Simulation summary

Formula & Space group & System & Method & Result & measured \\
\hline
MnI$_{2}$ & #12 & - & HSEsol & maximum atom-resolved spin moment 4.522 Bohr magnetons & MnI2 (hexagonal, P-3m1): ordered moment 4.6 μB (for Mn, neutron diffraction) \\
LiMg2Mn3O8 & R3m & at 5 GPa & GGA-PBEsol & calculated band gap 0.00 eV & - \\